With r2SCAN meta-GGA, we obtain for ordered MnSi0.25Ge0.75 (R3) a net spin moment of 1.13 μB per atom.

With DFT (PBEsol), we obtain for In substituting for Cd in TlCdZrF7 (Cmcm) (1 in 4) an energy of substitution of 0.94 eV.

With DFT (PBEsol), we obtain for CoNi5Cu10 (Cmmm) a N(E) within ~0.4 eV of E_F of 1.007 states/eV per atom, a spin polarization near E_F of -31.78 %, a maximum local spin moment of 1.521 Bohr magnetons and an alloy formation enthalpy from the Fmmm parent compounds Ni3Cu5 and Co3Cu5 of 10.15 meV atom⁻¹.

Calculations on a (101) film of Zr4GaSi (about 8 Å thick (on the ordered crystal's own axes), with Sn for the outermost Ga) with rev-vdW-DF2 yield a N(E) within ~0.2 eV of E_F of 0.888 states/eV per atom.

With HSE06 hybrid DFT, we obtain for a (110) slab of CaBa2TeO6 (about 12 Å thick, with Se for the outermost O) an ionization potential (IP) of 5.20 eV.

Calculations on a (001) slab of GaY2Te (Cmcm) (10.3 Å film) with r2SCAN meta-GGA yield a N(E) within ~0.2 eV of E_F of 0.677 states/eV per atom.

With r2SCAN meta-GGA, we obtain for Cu2Ir (P-3m1) a length of lattice vector a of 2.642 Å, a c lattice constant of 6.307 Å, a density of 13.90 g/cc, a mean nearest-neighbor separation of 2.553 Å and a minimum interatomic distance of 2.508 Å.

Calculations on V_In^0 (site 3 of 3) in a sheet of ordered In0.875Ga0.125Se (32-atom cell) with DFT (PBEsol) (remark: doubtful) yield a M_tot per cell of 0.333 Bohr magnetons and a maximum local spin moment of 0.043 Bohr magnetons.

With DFT (PBEsol), we obtain for the (110) surface of CoPt2Ni4 (C2/m) (10.0 Å film) an E_vac − E_F of 4.77 eV.

With HISS, we obtain for a (010) slab of PbAg2Br4 (C2/m) (11.2 Å film) an ionization potential (IP) of 6.86 eV.

Calculations on Cu_Sn in SnSr2O4 (P4_2/ncm) (1 in 4) with r2SCAN meta-GGA yield a M_tot per cell of 1 Bohr magnetons and a maximum local spin moment of 0.518 Bohr magnetons.

Calculations on Ag5Pd (Cmmm) with PET-OMat-S (machine-learned potential) yield a heat of formation of -0.05 eV atom⁻¹.

With r2SCAN+rVV10, we obtain for a (110) slab of MnCrVGe (F-43m) (6.1 Å film) (remark: doubtful) a N(E) within ~0.2 eV of E_F of 0.561 states/eV per atom, a spin polarization near E_F of -39.26 % and a maximum local spin moment of 3.250 Bohr magnetons.

Calculations on the (10-10) surface of GaSiO3 (P-31m) (8.1 Å film) with DFT (PBEsol) yield an ionization potential (IP) of 7.43 eV.

With r2SCAN meta-GGA, we obtain for GaPt4Sc5 (P4/mmm) an atomic volume of 17.9 Å^3/atom.

Calculations on TaHf3Se8 (P-3m1) with rVV10 yield a N(E) within ~0.4 eV of E_F of 0.269 states/eV per atom.

With DFT (PBEsol), we obtain for Al3CuPt (P3m1) an atomic volume of 15.3 Å^3/atom.

With r2SCAN meta-GGA, we obtain for HfMn2Pt9 (P4/mmm) a N(E) within ~0.4 eV of E_F of 0.648 states/eV per atom, a spin polarization near E_F of 18.61 % and a maximum local spin moment of 4.186 Bohr magnetons.

With vdW-DF3-opt2, we obtain for Ta8Ti8C15N (Fmm2) a N(E) within ~0.4 eV of E_F of 0.288 states/eV per atom.

With DFT (PBEsol), we obtain for a neutral H interstitial in Ba2Rh (P-3m1) (27-atom cell, Ba-rich) a formation enthalpy of -0.96 eV.

Calculations on a (10-10) slab of InRh2Ba (R-3m) (8.0 Å film) with HSE06 hybrid DFT yield an E_vac − E_F of 3.24 eV.

Calculations on RhW (P4/mmm) with DFT (PBEsol) yield a calculated energy band gap of 0.00 eV. When RhW (phase not stated) is measured, the band gap is 0 eV (a metal, no gap).

Calculations on Ga substituting for Zn (site 2 of 2) in PtCu3Zn4 (Pmma) (1 in 16) with SevenNet-l3i5 (machine-learned potential) yield an energy of substitution of -0.02 eV.

Calculations on V_Sc^0 in In2ScS4 (Imma) (28-atom cell, from the pure elements) with r2SCAN+SOC (remark: doubtful: it includes the strain energy of another functional's geometry) yield a formation enthalpy of 3.31 eV.